First-principles data

Formula	Case	Functional	Remark	C_Q(¹⁷O) [MHz]
low-density a-InGaZnO4 (ρ = 4.75 g/cm³)	O atom (bonded to 1 In and 2 Zn at 1.89 to 2.03 Å), pristine, quenched model 8	r²SCAN with semicore states	such values missed their lab check; a learned potential made the glass	4.97